BeZnO2 (I-42d), temperature: 300, mass of: Be, mass: 65.4 by Boltzmann equation in r²SCAN, with Be's mass set to 65.4 → Tr(κph)/3 at T = 300 K from the phonon Boltzmann equation at the r2SCAN level, with one atomic species assigned a different mass 29.67 W/m-K, largest principal value of the r2SCAN BTE lattice thermal conductivity tensor at 300 K with the mass of one element artificially altered 31.52 W/m-K, κ_lat along the lowest-conductivity axis (T = 300 K, BTE, r²SCAN, mass of one atomic species changed) 25.98 W/m-K, r2SCAN-BTE phonon thermal conductivity anisotropy factor (highest/lowest direction) at 300 K after changing the atomic mass of one element 1.21, direction-averaged κL at 300 K without isotope scattering (r2SCAN phonon BTE, modified atomic mass for one element) 30.95 W/m-K, average phonon linewidth-to-frequency ratio at 300 K from the r2SCAN Boltzmann transport equation with the mass of one element modified 1.21 %
Ti6PdAs (Pm-3) by r²SCAN → average volume per atom 16 Å3/atom
AlMgLiF6 (P312) by Slack's formula on r²SCAN's elastic constants → Slack-model lattice thermal conductivity κL at 300 K 13.8 W/m-K
LiH (P63/mmc) by r²SCAN → bulk modulus B0 30 GPa; vs observed: LiH (Fm-3m): bulk modulus 32.5 GPa (polycrystal, 298 K, 7Li isotope, adiabatic, ultrasound)